Calculated properties

binary-encounter-Bethe (BEB) theory on G0W0 levels//ωB97X-D3(BJ) gives gaseous SnCl2(SMe2) (name: dichloro(dimethyl sulfide)tin) (remark: this method missed its lab check) a peak total electron-impact ionization cross section of 21.8 Å².
HSE06 at r2SCAN's lattice predicts that a fluorine-for-arsenic substitution (F_As) in gallium arsenide (charge 0, C2v symmetry, atom: the defect's F, with 2 Ga as neighbours) has a single-atom (Einstein) wavenumber (stiffest axis, with all other atoms held, 64-site cell, one k-point) of 244 cm-1.
rev-vdW-DF2 gives the band of the Si-H stretch of SiH bonded to three Si (2 modes per cell) beside the reacting site before the step SiHCl3(g) → SiHCl2* + Cl* (at two neighbouring top atoms (bare Si and bare Si)) on otherwise hydrogen-terminated Si(111) surface (1.2 nm² supercell) (remark: not checked against measurements) an infrared intensity (per cell, field normal to the surface) of 27 km/mol.
r2SCAN molecular dynamics predicts that one impact of a neutral 50 eV Ar atom on pristine (100) facet of MgO (normal incidence (polar angle 0°), impact parameter 0.1 Å to the highest atom (O), 0.09 Å to top O and 0.10 Å to Mg 2.1 Å below the top, slab temperature 0 K, depths below the host's topmost atom, negative above) (remark: one trajectory, not a mean) has a depth of the projectile (at 0.8 fs) of -3.52 Å, a depth of the projectile (at 5 fs) of -2.87 Å, a depth of the projectile (at 9.2 fs) of -2.22 Å, a depth of the projectile (at 13.5 fs) of -1.58 Å, a depth of the projectile (at 18.6 fs) of -0.94 Å and a depth of the projectile (at 27.3 fs) of -0.28 Å.
HSE06 ΔSCF on r2SCAN+rVV10 geometries gives a surface O atom (bonded to 2 Hf, and to Si of the adsorbate; 1.3 Å below the adsorbate-free surface's top heavy atom) beside intact adsorbed SiMeCl3 on amorphous HfO₂ surface at a coverage of 6.7 OH per nm² (coverage = 0.84/nm2) (remark: its lab check passed, but had no case like this; one small patch, and a learned potential made the glass; at best metastable, as a reacted form is lower; a bond of the surface opens) a core-level O 1s binding energy (from the vacuum level of the adsorbate-free surface, calibrated to one measured line) of 535.88 eV and a core-level O 1s binding-energy shift (relative to the substrate's own line) of 1.53 eV.
LDA gives a 4-layer stack of MoSi2N4 in AbBcBbA BcCaCcB CaAbAaC BcCaCcB stacking (sites lettered from the bottom, anions in capitals) (remark: not checked against measurements) a valence band maximum relative to the vacuum above of -5.407 eV and a conduction band minimum relative to the vacuum above of -3.949 eV.
transition-state theory on RPBE//r2SCAN+rVV10 gives the reaction GeH4(g) → GeH3* + H* (dissociative adsorption; GeH3 goes to the In atom and H to the As atom) at two bonded surface atoms (bare In and bare As) on clean InAs(110) surface (surface cell area 1.57 nm²) (remark: r2SCAN+rVV10 missed its lab check on barriers) a log10 of the rate of crossing the barrier in s⁻¹ (from the gas at 1 Torr, per free site, 400 °C) of -6.7, a log10 of the rate of crossing the barrier in s⁻¹ (from the gas at 1 Torr, per free site, 550 °C) of -4.7 and a log10 of the rate of crossing the barrier in s⁻¹ (from the gas at 1 Torr, per free site, 700 °C) of -3.4.
RPBE//rev-vdW-DF2 gives the reaction AlHF* → AlF* + H* on Al-terminated D023-ZrAl3(110) an activation barrier from the adsorbed reactant of 0.27 eV.